First-principles data

Crystal; Space group; Theory; Remark; Minimum phonon thermal conductivity [W m⁻¹ K⁻¹]
Sn2Ge4Te7; R-3m, rhombohedral; r²SCAN+rVV10; metallic, and in good metals electrons carry most of the heat; 0.34